[HSE12] MoW2NbS8 (#156), +2.4% [1-100] uniaxial strain, lateral dimensions fixed: density of states within about 0.4 eV of the Fermi level = 0.160 states/eV per atom
[DD-RSH-CAM+SOC] GaAlZn2Ag2Se6 (#1): theoretical smallest direct gap = 1.756 eV
[PET-OMat-S (machine-learned potential)] Mg4Pt2Ag (R-3m): lowest optical phonon at the zone centre (negative if imaginary) = 62.13 cm⁻¹
[r2SCAN0] B5AlN4As2 (#146): theoretical band gap = 3.67 eV
[r2SCAN+D3(BJ)] C3H5N3O4 (#9), external pressure of 1.5 GPa: change in volume = -6.704 %
[GW (G0W0 from HSE06)] Na2Se5 (#12), shear strain of +2.25% between the [001] and [010] directions: onset of strong absorption (10 per μm) = 2.209 eV, reflectance at 589 nm = 34.80 %, refractive index at 589 nm = 3.851, extinction coefficient at 589 nm = 0.305, refractive index at 193 nm = 1.483, extinction coefficient at 193 nm = 1.522
[r2SCAN] FeY2C2 (#12), ε_biax = +3% in the (001) plane, all other strains zero (remark: doubtful: the cells may be in different spin or electronic states, so their differences needn't come from the stated change): density of states within about 0.2 eV of the Fermi level = 0.542 states/eV per atom, spin polarisation near the Fermi level = 3.02 %, largest spin moment on one atom = 1.441 μB
[PBEsol] Bi2KRbCs4 (#174): formation energy = -0.39 eV/atom
[PBEsol] CuSrGe (#194): elastic constant C33 = 82.19 GPa, elastic constant C44 = 30.48 GPa, Poisson's ratio (Hill average) = 0.294, longitudinal speed of sound in a polycrystal = 4.215 km/s, transverse speed of sound in a polycrystal = 2.277 km/s, elastic Debye temperature = 267.0 K
[HSE06] NbRb2O3F (#107): theoretical smallest direct gap = 3.925 eV, hole mass (harmonic mean over directions) = 1.596 m_e
[PBEsol] InGa4Al2P7 (R3m) (remark: doubtful): electron effective mass = 0.39 m_e
[r2SCAN] SnCd2PbSe4 (#47): density of states within about 0.2 eV of the Fermi level = 0.144 states/eV per atom
[MVS] Mo2HfS8 (#164): hole mass (harmonic mean over directions) = 1.365 m_e
[PBEsol] FeRuBi2O6 (#123): volume = 11.8 Å³/atom
[PET-OMat-S (machine-learned potential)] Zn2Ga3Y3N2 (#166) (remark: without LO-TO splitting): highest zone-center phonon = 510 cm-1
[r2SCAN+rVV10] In2Sc5N7 (#12), C2/m-ordered, unlike-pair fraction 33% (remark: doubtful: it includes the strain energy of another functional's geometry): formation energy = -1.62 eV/atom